First-principles data

We ran HSE on the CuLaSrSe₃(130) surface in Cmcm (outermost layer Cu, subsurface SrSe, from the bulk band edges) and found that its E_vac − E_CBM is 2.71 eV.
When P on N's site in beta-Si3N4 in P63/m (site 6h at 0.33 0.3 0.25) is calculated with DD-RSH-CAM, the charge-state transition level (+4/+3) referenced to the VBM is 0.15 eV, the charge-state transition level (+4/+3) under the CBM is 6.76 eV, the charge-state transition level (+3/+2) referenced to the VBM is 0.38 eV, the charge-state transition level (+3/+2) under the CBM is 6.54 eV, the charge-state transition level (+2/+1) referenced to the VBM is 0.42 eV and the charge-state transition level (+2/+1) under the CBM is 6.50 eV.
When a strontium-for-hafnium substitution paired with a carbon-for-oxygen substitution in monoclinic hafnium oxide in P2₁/c is calculated with PBE0 (remark: C_O–Sr_Hf(+4) may not be converged; the host may rearrange around C_O(+6); C_O(+6) may not be converged), the complex binding energy ((C(O)–Sr(Hf))⁺⁴ from C(O)⁺⁶ + Sr(Hf)⁻², positive if bound) is 3.39 eV.
We ran HSE on a hydrogen interstitial defect in rhombohedral antimony triiodide and found that its charge-state transition level (+1/-1) referenced to the VBM is 1.31 eV and its charge-state transition level (+1/-1) under the CBM is 1.30 eV.
We ran r²SCAN on the (101) surface of PrNi2In in Pmma (ending in Pr over Ni) and found that its work function φ is 2.83 eV.
When N on Se's site in ZnAlPSe in R3m is calculated with HSE, the charge-state transition level (0/-1) referenced to the VBM is 0.09 eV and the charge-state transition level (0/-1) under the CBM is 2.82 eV.
We ran r2SCAN with HSE06 band edges on a silicon-for-vanadium substitution in Mg₃V₂O₈ (magnesium orthovanadate) in R-3m (remark: further charges may be stable) and found that its unpaired electron number in the q = 0 state is 1 and its unpaired electron number in the q = -1 state is 0.00.
When C14H6CoKN2O8 in I41/a is calculated with r2SCAN+rVV10, the calculated band gap of the monolayer is 2.67 eV and the calculated minimum vertical band gap of the free-standing layer is 2.67 eV.
When CoLuC in P4₂/mmc is calculated with r²SCAN, the volume per atom is 14.2 Å3/atom.
When a zirconium-for-bismuth substitution in Sn₂InBi₃Se₈ in C2/m (site 2a at 0 0 0) is calculated with HSE, the charge-state transition level (+1/0) referenced to the VBM is 0.65 eV and the charge-state transition level (+1/0) under the CBM is 0.00 eV.
We ran r²SCAN on a single vacancy paired with germanium on a lattice site in diamond cubic silicon (remark: the host may rearrange around Ge_Si–v_Si(-2)) and found that its charge-state transition level (-1/-2) referenced to the VBM is 0.83 eV.
We ran r²SCAN on a fluorine-for-nitrogen substitution paired with a fluorine-for-nitrogen substitution in wurtzite gallium nitride and found that its charge-state transition level (+4/+2) referenced to the VBM is 0.73 eV and its charge-state transition level (+2/0) referenced to the VBM is 1.97 eV.
When an electron trapped by its own lattice distortion in AlSiP₃ in Pnma is calculated with r²SCAN (remark: no self-trapped carrier was found), the energy gain upon self-trapping is 0.00 eV.
When a random mixed crystal of Mg₀.₃₇₈Zn₀.₆₂₂Se in F-43m is calculated with r2SCAN+rVV10, the average Mg–Se nearest-neighbor distance is 2.55 Å and the average Zn–Se nearest-neighbor distance is 2.46 Å.
We ran r2SCAN+rVV10 with HSE06 band edges on an aluminum-for-zinc substitution in stannite ZnCu₂SiTe₄ (in the growth that favours it most) (remark: further charges may be stable) and found that its midgap formation energy is 0.69 eV.
When PbTiO₃ (lead titanate) in C2/m is calculated with HSE, the calculated band gap of the monolayer is 4.00 eV.